First-principles data

At the MS-PBEl level, tetragonal Au1 In3 Sb4 (space group I-42m, no. 121) shows a D(E) averaged from about 0.2 eV below to about 0.2 eV above EF of 0.513 states/eV per atom.
At the TM level, tetragonal Ca1 In1 N1 (space group P4/nmm, no. 129) shows a D(E) averaged from about 0.2 eV below to about 0.2 eV above EF of 0.126 states/eV per atom.
According to LDA, tetragonal Nb3 W4 (space group I4/mmm, no. 139) has a D(E) averaged from about 0.2 eV below to about 0.2 eV above EF of 0.496 states/eV per atom.
According to GGA-PBEsol, MgHg3S2Se2 (space group R-3m) has a D(E) averaged from about 0.2 eV below to about 0.2 eV above EF of 0.408 states/eV per atom.
At the r²SCAN level, monoclinic Ag1 Mo1 Ta1 W1 (space group Pm, no. 6) shows a D(E) averaged from about 0.2 eV below to about 0.2 eV above EF of 0.763 states/eV per atom, a ⟨vF⟩ of 3.563 10⁵ m/s, an orientationally averaged unscreened plasma frequency of 4.621 eV and a bulk resistivity × MFP, directional mean of 10.38 10⁻¹⁶ Ω m².
At the rVV10 level, hexagonal Ag1 Cu2 Sn2 (space group P-6m2, no. 187) shows a D(E) averaged from about 0.2 eV below to about 0.2 eV above EF of 0.388 states/eV per atom.
At the r²SCAN level, trigonal C4 Nb1 Si2 Ta1 (space group P3m1, no. 156) shows a D(E) averaged from about 0.2 eV below to about 0.2 eV above EF of 0.350 states/eV per atom.
At the r²SCAN+D3(BJ) level, monoclinic Hf1 Se4 Sn1 (space group P2/m, no. 10) (keeping the HfTiSe4 lattice) shows a D(E) averaged from about 0.2 eV below to about 0.2 eV above EF of 0.137 states/eV per atom.
At the HSE12 level, tetragonal Ir5 Ni1 (space group P4/mmm, no. 123) (under biaxial strain of +2% in the (110) plane) shows a D(E) averaged from about 0.2 eV below to about 0.2 eV above EF of 0.610 states/eV per atom, an E_strain of 21.24 meV per atom and an average in-plane normal stress (+ tensile, − compressive) of 12.07 GPa.
At the r²SCAN level, GaAl2As3 (space group Immm) shows a D(E) averaged from about 0.2 eV below to about 0.2 eV above EF of 0.446 states/eV per atom, an arithmetic mean of the Voigt and Reuss shear moduli of 31.92 GPa, a Hill-averaged Young's modulus of 85.26 GPa, a polycrystalline Poisson's ratio ν (Hill average) of 0.336, a polycrystalline longitudinal sound velocity of 4.976 km s⁻¹ and a polycrystalline transverse sound velocity of 2.476 km s⁻¹.
According to WC, SrMgAgSn2 (space group I-4m2) (+1.5% uniaxial strain along [001]) has a D(E) averaged from about 0.2 eV below to about 0.2 eV above EF of 0.231 states/eV per atom.
According to r²SCAN, L12 YAl3 has a D(E) averaged from about 0.2 eV below to about 0.2 eV above EF of 0.277 states/eV per atom, a ⟨vF⟩ of 8.927 10⁵ m/s, an arithmetic mean of the Voigt and Reuss shear moduli of 69.22 GPa, a Hill-averaged Young's modulus of 162.1 GPa, an elastic modulus C11 of 172.2 GPa and an elastic modulus C12 of 37.10 GPa.